Computed values

Crystal  Symmetry  Case  Method  Remark  Result
(110) NiSiAs surface  No. 216  3.9 Å film  LDA  -  vacuum work function 5.02 eV
(010) Ga$_{2}$AlAs$_{3}$ surface  No. 44  18.3 Å film  HSE06@PBE  -  IP 5.43 eV
(010) Nb$_{2}$Cr$_{2}$CN surface  No. 11  4.6 Å film  PBEsol  doubtful  electronic density of states near the Fermi level (within about 0.2 eV) 0.768 states/eV per atom; spin polarization around the Fermi energy 29.54 %; largest atomic spin magnetic moment 1.927 Bohr magnetons
(100) BaScO$_{2}$I surface  No. 63  9.1 Å film  PBEsol  -  calculated lowest direct bandgap 0.324 eV